Calculated properties

Crystal & Symmetry & Case & Functional & VBM depth below vacuum [eV] \\
\hline
(100)-oriented KNa$_{4}$I$_{5}$ surface & No. 71 & 4.6 Å slab & r²SCAN & 5.97 \\